Q: What does HSE06 give for Mg6SiO8 (Fm-3m)?
A: The computed energy band gap is 6.85 eV.

Q: What does HSE06 give for Cu3CrSi8P12 (P1)?
A: The computed energy band gap is 0.63 eV.